Simulation summary

Q: What does DFT (PBEsol) give for CdCoOS (P4/nmm)?
A: The cell volume per atom is 14.6 Å^3/atom.

Q: What does PET-MAD-S 1.6 (machine-learned potential) give for La4NbAs2Te (#10) (remark: without LO-TO splitting)?
A: The ω_max(Γ) is 164 cm^-1.